First-principles data

atomic H adsorbed on W(110) by rev-vdW-DF2 → closest H(ads)–W(surf) contact 1.92 Å